ZnHgCd4S6 (Cm), 4 GPa by DFT-LDA => electron effective mass m* 0.09 m₀
BiSb3Se3Te3, 2D sheet by DFT (PBEsol) => electron effective mass m* 0.10 m₀
cubic double perovskite AlSr2SbO6 by DFT (PBEsol) => electron effective mass m* 0.28 m₀
TaScSr2O6 (P4/mmm) by DFT (PBE) (remark: doubtful) => electron effective mass m* 0.45 m₀
LiNa3Cl4 (P-43m) by r2SCAN meta-GGA => electron effective mass m* 0.50 m₀
TiZrHf2S8 (P2/m) by DFT-LDA (remark: doubtful: the gap is so narrow that the bands may be inverted) => electron effective mass m* 0.58 m₀
Mg2CdZnS4 (Pm) by DFT (PBE) => electron effective mass m* 0.22 m₀
AlScO3 (R3c) by WC (remark: doubtful) => electron effective mass m* 3.52 m₀
GeSi15 (Amm2) by optB88-vdW (remark: doubtful) => electron effective mass m* 0.27 m₀
SrI2 (Fm-3m), (001) biaxial strain, ε_∥ = +3%, ε_⊥ = 0 by GLLB-SC (remark: doubtful) => electron effective mass m* 0.53 m₀
ZrHfO4 (P-4m2) by vdW-DF2 => electron effective mass m* 0.98 m₀
MoWS3Se (Cm), (100)-plane biaxial strain: +1.5% by r2SCAN+rVV10 (remark: doubtful) => electron effective mass m* 0.54 m₀
Cd5Se2Te3 (I-4m2), 4 GPa by r2SCAN+rVV10 => electron effective mass m* 0.10 m₀
Sc3InN4 (R-3m), +0.8% uniaxial strain along [0001] by DFT (PBEsol) => electron effective mass m* 0.41 m₀
ScYAl2O6 (P-3m1), +1.6% biaxial strain in the (11-20) plane by DFT-LDA => electron effective mass m* 0.43 m₀
ScLaBr4Cl2 (Pm), [001] axis strained by +1.5%, remaining dimensions unchanged by DFT-LDA => electron effective mass m* 1.76 m₀
Zn4CdMgO6 (P3m1), [1-100] axis strained by +1.5%, remaining dimensions unchanged by DFT-LDA (remark: doubtful: the gap is so narrow that the bands may be inverted) => electron effective mass m* 0.13 m₀
Cd2TiSnO6 (R3) by LAK => electron effective mass m* 0.37 m₀
In3GaSe4 (P3m1), +1% uniaxial strain along [0001] by PBE+D3(BJ) => electron effective mass m* 0.08 m₀
Sn3Ge3N8 (Pm) by DFT (PBE) => electron effective mass m* 0.14 m₀
Ca2Mg4SbBi3 (Cm) by PW91 (remark: doubtful) => electron effective mass m* 0.06 m₀
AlGa2InSe4 (P3m1), (0001)-plane biaxial strain: +1% by PBE+D3(BJ) (remark: doubtful) => electron effective mass m* 0.11 m₀
GeSi2C3 (P63mc), -2.4% biaxial strain in the (11-20) plane by GLLB-SC => electron effective mass m* 0.43 m₀
BiAgK2 (Cmcm), uniaxially strained by -0.75% along [100] by DFT (PBE) => electron effective mass m* 0.16 m₀